- SrGaSn5 (R3m): r2SCAN formation energy -0.3 eV per atom